Q: What does DFT (PBEsol) give for CaCu2Si2 (I4/mmm)?
A: The c-axis resistivity–mean free path product is 9.551 10⁻¹⁶ Ω m².

Q: What does DFT (PBEsol) give for BPSe4 (I-4)?
A: The lowest optical phonon frequency at Γ (imaginary shown as negative) is 71.13 cm^-1, the ⟨ε_∞⟩ is 8.502 and the zero-frequency electronic refractive index (directional average) is 2.916.